Formula; Symmetry; Functional; Result
CsYNiCl6; P312; r2SCAN+U+rVV10; spontaneous magnetization 0.081 T
Ti4Mn3Ru; Pmmm; DFT (r2SCAN); "spontaneous magnetization 0.27 T; degree of spin polarisation at the Fermi energy -69 %"
Ca3MnBr2Cl6; C2/m; r2SCAN+U+rVV10; spontaneous magnetization 0.18 T
litidionite (KNaCuSi4O10); -; DFT (r2SCAN); spontaneous magnetization 0.051 T
Fe5NiRh6; Cmmm; DFT (r2SCAN); "spontaneous magnetization 1.75 T; degree of spin polarisation at the Fermi energy -68 %"
Y2NiCoO6; P21/c; r2SCAN+U; spontaneous magnetization 0.33 T
ScNi8Au3; R3m; DFT (r2SCAN); "spontaneous magnetization 0.26 T; degree of spin polarisation at the Fermi energy -51 %"
TiTa4Mn5; P4/mmm; DFT (r2SCAN); "spontaneous magnetization 0.023 T; degree of spin polarisation at the Fermi energy -47 %"